Computed values

free-standing (110) slab of polar orthorhombic (Pca21) Hf0.5Zr0.5O2 with 8 cation layers, polar axis c, Hf and Zr in alternate planes, with 4 H2O taken up on each face per 37 Å² cell / LDA on r2SCAN+rVV10 geometries (remark: the same calculation in r2SCAN+rVV10 missed its lab check) / surface energy (mean of both faces, relative to the crystal and free H2O at 0 K): -1.18 J/m2 / energy change from the bare film (per H2O taken up, negative if favorable): -1.702 eV
Pbcn HfO2 (111) slab in vacuum (5 cation layers), indexed on a 4.9 × 5.7 × 5.2 Å cell, with 2 H2O taken up on each face per 48 Å² cell / one-shot HSE06 on r2SCAN+rVV10 orbitals and geometries (remark: the same calculation in r2SCAN+rVV10 missed its lab check) / surface energy (mean of both faces, relative to the crystal and free H2O at 0 K): 0.25 J/m2 / energy change from the bare film (per H2O taken up, negative if favorable): -1.665 eV
a free-standing (001) film of 6 cation layers cut from monoclinic (P21/c) ZrO2, with 2 HF taken up on each face per 27 Å² cell / HSE06 on r2SCAN+rVV10 geometries (remark: not checked against measurements) / surface energy (mean of both faces, relative to the crystal and free HF at 0 K): -0.66 J/m2 / energy relative to the bulk monoclinic (P21/c) phase and free HF at 0 K: -182.8 meV per cation / energy change from the bare film (per HF taken up, negative if favorable): -1.785 eV